Calculated properties

| Compound | System | Functional | Remark | Result |
|---|---|---|---|---|
| zircon (ZrSiO4) | O-site vacancy neighboring an O-site vacancy, spin-1/2 center with charge -1 and roughly C2 symmetry | HSE06 hybrid DFT | this charge is never the stable one | total spin population on the O atoms 0.20 electrons; total spin population on the Si atoms 0.03 electrons; total spin population on the Zr atoms 0.77 electrons |
| rutile tin dioxide | Pd incorporated on the Sn sublattice, spin-1/2 center with charge +1 and roughly C_2v symmetry | DD-PBE0 on HSE06 geometries | - | total spin population on the O atoms 0.87 electrons; total spin population on the Pd atoms 0.15 electrons; total spin population on the Sn atoms -0.01 electrons |